Calculated properties

HfTiN2O (space group I4mm)
functional: LAK
calculated direct gap E<sub>g</sub>,dir: 1.996 eV

La<sub>2</sub>YAlO<sub>6</sub> (space group R-3)
functional: HSE06
calculated direct gap E<sub>g</sub>,dir: 6.285 eV